Compound  Case  Functional  Cubic forces at classical thermal displacements percent of harmonic  Four phonon percent of heat carrying phonons scattering  Tunnelling percent of conductivity
antiperovskite Mg3BiN  absolute temperature 600 K  r2SCAN  21  12  11